[PBEsol] Bi2CrInO6 (space group R3, #146): directionally averaged hole effective mass (harmonic mean) = 2.993 m₀, G_Hill = 47.51 GPa, aggregate Young's modulus Y (VRH) = 126.2 GPa, C11 = 222.2 GPa, C12 = 139.7 GPa, C13 = 74.67 GPa
[mBEEF] NaCuF2 (space group R-3m, #166): m_e* = 1.18 m₀
[MS0] Si2CN4 (space group Aea2, #41): formation enthalpy = -0.68 eV atom⁻¹
[MACE-MPA-0 (machine-learned potential)] ScAlO3 (space group R-3c, #167) (remark: doubtful: the cell is unstable against strain in DFT): C11 = 177.7 GPa, C12 = 391.8 GPa, C13 = 87.89 GPa, C33 = 287.6 GPa, C44 = 82.80 GPa
[PET-OMAD-S (machine-learned potential)] ZnInAsS (space group R3m, #160): formation enthalpy = -0.41 eV atom⁻¹
[MACE-MPA-0 (machine-learned potential)] Si5GeP8 (space group R-3m, #166): formation enthalpy = 0.04 eV atom⁻¹
[PBEsol] Ag3CuAl6 (space group P-3m1, #164): bulk modulus K = 104 GPa
[SevenNet-l3i5 (machine-learned potential)] SnSe2O6 (space group P21/c), +1.2% biaxial strain in the (100) plane: E(ε) − E(0) = 0.592 meV atom⁻¹, mean biaxial stress (tension positive) = 0.493 GPa
[PET-OMAD-S (machine-learned potential)] V5RuGe2 (space group P-4m2, #115): average volume per atom = 13.0 A^3/atom
[PBEsol] Pb3GeO6 (space group R-3, #148): bulk modulus K = 121 GPa
[MS-PBEl] BaPtSn (space group P-6m2, #187): N(E) within ~0.4 eV of E_F = 0.807 states/eV per atom
[PBEsol] Hf3Ru2Pd (space group P4/mmm, #123): C33 = 230.5 GPa, C44 = 73.95 GPa, ħω_p (directional average) = 4.771 eV, ω_p (basal plane) = 4.489 eV, Drude ħω_p (c-axis component) = 5.290 eV, ρ × λ (directional average) = 11.13 10⁻¹⁶ Ω m²